Simulation summary

Compound; Symmetry; System; Theory; Remark; Result
single Sn adatom on W(110)-(2×1)-O with 0.5 ML of O in threefold hollow sites; -; non-reacted adsorption configuration; r2SCAN+rVV10; this method missed its lab check; binding energy against the free atom (positive if bound) 3.58 eV
quartz (SiO2); P3221; Si-site Tc (Tc_Si), net magnetization 1 μB (q = +2), 2 μB (q = +1); hybrid DFT (HSE06); -; "transition level above valence band (+2/+1) 0.68 eV; transition level below conduction band (+2/+1) 7.14 eV"
amorphous In-Zn-O with In:Zn = 1:3; -; "H atom (neighbours Zn at 1.63 Å (which has 3 O), Zn at 1.66 Å (3 O); nearest O at 2.32 and 2.59 Å) at an O vacancy with one H 3.4 Å away (charge -1; as H on metal; the missing O was bonded to 4 Zn; the metals nearest to the vacant site are In at 1.8 Å, Zn at 1.9 Å, Zn at 1.9 Å, Zn at 2.7 Å and Zn at 3.1 Å)"; HSE06 on r2SCAN geometries; "such values missed their lab check, which had only other elements; a learned potential made the glass; it may ionize in a larger cell; metals trap two of the electrons, and in HSE06 such forms are almost never as stable as charge +1"; "quadrupole coupling C_Q of ²H 0.076 MHz; field-gradient asymmetry η 0.46"
Al3Ru2; I4/mmm; P at a vacancy trap on the Ru sublattice, P coordination: 4 Ru + 5 Al, one Al shifted from Al site to Ru site, includes vacancy creation, reference states: gaseous P2 for P, pure element for removed Ru; r2SCAN+rVV10 on rescaled r2SCAN geometries; not checked against measurements; "solution energy (without zero-point energy) -0.31 eV; solution energy (with zero-point energy from r2SCAN) -0.27 eV"
bare h-La2O3(0001); -; "surface O atom (bonded to 2 La, and to C of the adsorbate; 1.2 Å above the adsorbate-free surface's top heavy atom) beside reacted hexafluorobutadiene (split into 3 × F (on La) and C4F3 (on La and O)), surface concentration Γ = 0.83 nm⁻²"; r2SCAN on r2SCAN+rVV10 geometries; other products may be lower; Bader charge of O (ground state) -1.28 e
clean (110)-oriented molybdenum surface; -; one impact of a neutral 25 eV Xe atom, incident perpendicular to a 0 K slab, targeted 0.1 Å from the uppermost Mo atom, undeflected path passing 0.10 Å from a top Mo atom and 1.47 Å from one 2.1 Å below the top, depths positive below and negative above the uppermost host atom; r2SCAN molecular dynamics; "the total energy wasn't well conserved; one trajectory, not a mean"; "gain in potential energy (at 1.3 fs) -0.05 eV; gain in potential energy (at 11.6 fs) -0.08 eV; gain in potential energy (at 22.3 fs) -0.08 eV; gain in potential energy (at 33 fs) 0.41 eV; gain in potential energy (at 44.2 fs) 6.16 eV; gain in potential energy (at 52.2 fs) 12.04 eV"
Ge(111) with a monolayer of H (one on each outermost Ge atom); -; "etch step (*Ge)GeF3 → *GeF + GeF2(g) (GeF2 leaving; once the site has reacted with 2 HF), 1.25 nm² surface cell"; HSE06-D3(BJ)//r2SCAN+rVV10; "r2SCAN+rVV10 missed its lab check on desorption; may include the relief of strain in an etched pit"; reaction energy (to the separated products) 1.08 eV
fluorinated monoclinic HfO2(-111) with 18.3 F per nm², after 4.6 exchanges per nm² of O for 2 F; -; one impact of a neutral 50 eV Ar atom, normal incidence, aimed 0.1 Å from the highest Hf atom, on a line passing 1.35 Å from F 1.2 Å above the top and 1.67 Å from F 1.0 Å above the top, slab at 0 K, depth measured below the host's highest atom, negative above it; r2SCAN molecular dynamics; one trajectory, not a mean; "depth of the projectile (at 0.8 fs) -4.41 Å; depth of the projectile (at 5 fs) -3.76 Å; depth of the projectile (at 9.2 fs) -3.11 Å; depth of the projectile (at 13.5 fs) -2.47 Å; depth of the projectile (at 18.1 fs) -1.83 Å; depth of the projectile (at 23.7 fs) -1.37 Å"
the aqueous cleavage of the Si-Si bond of Si(SiH3)2(OH)-SiH3 (a cluster model of silicon) by OH⁻; -; 6 further explicit waters, etchant at 1 mol/L, associative path; LC-ωPBE-D3(BJ)/SMD//B3LYP-D4; this method missed its lab check; "Gibbs energy barrier at 25 °C (largest rise from the reactants or any minimum reached first) 56.6 kJ/mol; log10 of the Eyring rate per bond in s⁻¹ (25 °C, 1 mol/L of etchant) 2.9"
Nb at the position of one Al atom in amorphous Al2O3 between Ru(0001) electrodes; -; d = 2.1 Å from the electrode's outermost plane, interface 1, 3 O + 2 Ru coordination, 10.5×10¹³ cm^-2; DFT (r2SCAN); one site in one model; "number of Bader electrons that the electrode gains from the defect 0.16; length of the Nb atom's shortest bond, to O 1.950 Å; Bader charge of the Nb atom 1.92 e"
monoclinic ZrO2; P21/c; Ca on Zr's site next to Nb on Zr's site, charge -1; DFT (r2SCAN); such values missed their lab check; "initial-state O 1s binding-energy shift from the perfect crystal (one atom 3.0 Å from the defect's centre, the lower in value of 2 sorts there) -0.44 eV; initial-state O 1s binding-energy shift from the perfect crystal (one atom 3.0 Å from the defect's centre, the higher in value of 2 sorts there) 0.07 eV; initial-state O 1s binding-energy shift from the perfect crystal (one atom 3.4 Å from the defect's centre) -0.62 eV; initial-state O 1s binding-energy shift from the perfect crystal (one atom 3.8 Å from the defect's centre, the lower in value of 2 sorts there) -0.55 eV; initial-state O 1s binding-energy shift from the perfect crystal (one atom 3.8 Å from the defect's centre, the higher in value of 2 sorts there) 0.00 eV; initial-state O 1s binding-energy shift from the perfect crystal (one atom 4.0 Å from the defect's centre) 0.09 eV"
Zn on Si's site near the interface of amorphous SiO2 on amorphous InGaZnO4; -; 2.1 Å into the amorphous SiO2 from interface 2, at a site bonded to 4 O; TASK; "one site in one model; includes a wider rearrangement of the stack; involves a charge at which the stack's own anions bond to each other; not converged with the cell's size; the same calculation in HSE06 missed its lab check"; transition level above valence band of amorphous InGaZnO4 (0/-2) 0.54 eV
wurtzite GaN co-doped with Li (8.33% of cation sites) and Ti (16.7% of cation sites); -; zero stress, one Ga36Ti8Li4N48 special quasirandom structure (SQS), single-domain; DFT-PBEsol; the same calculation in r2SCAN+rVV10 missed its lab check; "piezoelectric constant d33 5.2 pm/V; piezoelectric constant d31 -2.1 pm/V; piezoelectric constant d15 -2.7 pm/V; piezoelectric constant d33,f of a clamped film (along c) 3.74 pm/V"
amorphous Ga-Zn-O with Ga:Zn = 1:2; -; "O atom (neighbours Ga at 1.80 Å (which has 4 O), Zn at 1.90 Å (4 O), Zn at 1.98 Å (4 O); 3.23 Å from the defect) at an O vacancy holding one H (charge +1; as H on metal; the missing O was bonded to 2 Ga and 1 Zn; nearest metals Ga at 2.1 Å, Zn at 2.3 Å, Ga at 2.4 Å, Ga at 3.0 Å and Zn at 3.2 Å)"; LAK on r2SCAN geometries; "such values missed their lab check; a learned potential made the glass; includes a lasting rearrangement of the glass"; "quadrupole coupling C_Q of ¹⁷O 3.18 MHz; field-gradient asymmetry η 0.62"
hydroxylated bixbyite In2O3(111) substrate with 3.4 × 10¹⁴ bridging OH groups/cm²; -; "Ga atom (in C2H6GaO; bonded to O and C, and to 2 O of the surface) of the adsorbed product of the step O-GaEt2* + H2O → O-GaEt(OH)* + C2H6 (earlier: GaEt3 binds at O-H and loses Et as C2H6), surface concentration Γ = 0.56 nm⁻²"; r2SCAN on r2SCAN+rVV10 geometries; the product may have lower forms; "Bader charge of Ga (ground state) 1.65 e; Bader charge of Ga (with the core hole, counting its charge) 2.00 e; adsorbate's gain of Bader electrons with the core hole (which overstates the charge transfer) 0.30"
gaseous NiH(dmamp)⁺; -; doublet, cation of: (1-dimethylamino-2-methyl-2-propoxo)hydridonickel; ωB97X-D3(BJ); -; "Ni-H distance (center to ligand) 1.430 Å; Ni-O distance 1.741 Å; Ni-N distance 1.981 Å; H-Ni-N angle 101 degrees; H-Ni-O angle 83 degrees; N-Ni-O angle 97 degrees"
amorphous 1:3:2 indium-gallium-zinc oxide; -; "O atom (bonded to 1 In, 1 Ga and 2 Zn; 3.72 Å from the defect) at interstitial H (charge -1; as a hydroxyl; nearest metals Zn at 2.6 Å, Zn at 2.7 Å, Ga at 2.7 Å, In at 2.8 Å and Ga at 2.9 Å)"; DFT (r2SCAN); "such values missed their lab check; a learned potential made the glass; metals trap two of the electrons, and in HSE06 such forms are almost never as stable as charge +1"; "quadrupole coupling C_Q of ¹⁷O 4.25 MHz; field-gradient asymmetry η 0.74"
bare Pt(111); -; ordered monolayer of the alcohol C18H38O (R-OH → RO* + ½ H2, R = octadecyl), 3.75 molecules per nm², 1 per cell; r2SCAN+rVV10 on rev-vdW-DF2 geometries; "this kind of calculation missed its lab check; such changes were mostly too negative"; change in work function on coating -1.03 eV
Si0.5Ge0.5(100)-(2×1), with one H on each dimer atom; -; etch step (*Ge)(*GeH)(*Si)Si(OH) + H2O(g) + H2O(g) → (*Ge)(*Si)Si(OH)2 + *GeH2 + H2O(g) (H2O breaking the Si-Ge dimer bond, with a second H2O as the proton's relay), at the Si that starts bonded to O at 1.66, Si at 2.36, Ge at 2.40 and Ge at 2.46 Å, whose 2.46 Å bond breaks, 1.22 nm² cell; r2SCAN+rVV10; "one random arrangement of the alloy; the saddle may be that of another motion; so low a frequency is only rough"; lower bound on the transition state's imaginary frequency 127 cm-1
AlN; -; Al-site Be (Be_Al), net magnetization 1 μB (q = 0), 0 μB (q = -1); r2SCAN + one-dimensional multiphonon theory with HSE06 coupling; "from an extrapolated curve; near or past the s-wave limit, so it only shows fast capture; such values missed their lab check badly, and real capture can be far faster"; direct multiphonon capture cross-section at 300 K (hole capture at charge -1) 7.6e-13 cm²
ferroelectric LiTaO3; R3c; Se on O's site; DD-RSH-CAM; a further charge may be stable; "highest stable charge 4 e; lowest stable charge 0.00 e"
bare (111)-oriented iridium surface; -; ordered monolayer of the alkyne C8H6 (R-C≡CH → RCC* + ½ H2, R = phenyl), molecules packed at 4.49 per nm², 2 to a cell; BEEF-vdW on rev-vdW-DF2 geometries; "this kind of calculation missed its lab check; such changes were mostly too negative"; change in work function on coating -2.32 eV
MoSi2; I4/mmm; Os_i diffusion; RPBE on r2SCAN geometries; "not checked against measurements; may not be converged with the cell's size"; solution energy at the highest saddle (against bulk Os) 8.08 eV
decomposition of AlCl3* to AlCl2* + Cl* over Al/Rh-terminated RhAl(110) in the presence of preadsorbed atomic fluorine (11.9 atoms/nm²); -; surface cell area 1.01 nm²; r2SCAN+rVV10//rev-vdW-DF2; "the same calculation in rev-vdW-DF2 missed its lab check on clean surfaces' barriers; the surface itself rearranges; counts from the reactant's rearranged layer; may include a further rebuilding of the surface; any barrier to entering the layer is left out"; energy of the transition state relative to the gas-phase reactant -1.96 eV
interstitial N2 molecule in a-InGaO with In:Ga = 2:1; -; -; DFT (r2SCAN); "a learned potential made the glass; not checked against measurements; a lower hop is often missed; one hop doesn't show how mobile it is"; standard deviation over sites beside voids of the lowest single-hop barrier (charge 0, N2 moves to another place) 0.62 eV
ZrN; Fm-3m; Cl on N's site at the coherent twin boundary through the cations on (111); DFT (r2SCAN); -; "Bader charge of Cl (on the site nearest the fault plane) -1.04 e; distance from Cl to its nearest atom (on the site nearest the fault plane) 2.504 Å; Bader charge of Cl (far from the fault) -0.99 e; distance from Cl to its nearest atom (far from the fault) 2.546 Å; relaxation volume (far from the fault) 11.9 Å³"
TaSi2; P6222; B trapped at a vacancy of Si, B next to 7 Si and 5 Ta; PBEsol on rescaled r2SCAN geometries; not checked against measurements; "binding energy of interstitial B to the vacancy (positive if they attract, without zero-point energy) 2.34 eV; binding energy of interstitial B to the vacancy (positive if they attract, with zero-point energy from r2SCAN) 2.40 eV"
hydroxylated α-Al2O3(0001) surface bearing 15.3 bridging OH per nm²; -; reaction O-H* + BMe3 → O-BMe2* + CH4 (first ligand exchange), 1.37 nm² supercell; transition-state theory on rev-vdW-DF2//r2SCAN+rVV10; r2SCAN+rVV10 missed its lab check on barriers; "log10 of the rate constant of crossing the barrier in s⁻¹ (from the adsorbed state, 300 °C) -1.0; log10 of the rate constant of crossing the barrier in s⁻¹ (from the adsorbed state, 400 °C) 0.7"
Ti; P63/mmc; He_i diffusion, [001] direction (fastest transport), He partial pressure 1 bar, extrapolated from infinite dilution, compounds not considered; r2SCAN+rVV10 + harmonic transition-state theory on rescaled r2SCAN geometries and vibrations; not checked against measurements; "log10 of the permeability in atoms/(m s) (100 °C) -26.5; log10 of the permeability in atoms/(m s) (400 °C) -7.0; log10 of the permeability in atoms/(m s) (800 °C) 2.1"
Ni at the coincidence interface of Ir(111) with Ta-terminated WC-type TaN(0001); -; one solute atom per 1.02 nm², matched at 16:13 surface cells, rotated by 13.9°, TaN strained by 2.7% and 2.7%; RPBE; "not checked against measurements; an idealized interface, with no sites tried inside the TaN"; segregation energy from a substitutional site in bulk Ir (negative if bound) (most stable site) -0.28 eV
amorphous As2Se3; -; reaction Se-Se + HF → Se-F + H-Se of one molecule with one Se-Se bond, at one 2.33 Å bond picked as typical, with the attacked Se bonded to 1 Se and 1 As, and the leaving Se to 1 Se and 1 As at an angle of 103° to the bond; r2SCAN+rVV10; "this method missed its lab check on reaction energies; a learned potential made the glass"; reaction energy (from the free gas and the empty glass, negative if favourable) 1.42 eV
exit-channel complex of the gas-phase Ta(CH3)2I3 + Al(CH3)3 → Ta(CH3)3I2 + Al(CH3)2I ligand exchange; -; total electron spin 0; PW6B95-D3(BJ)//ωB97X-D3(BJ); not checked against measurements; enthalpy at 298 K relative to the separated reactants -75.5 kJ/mol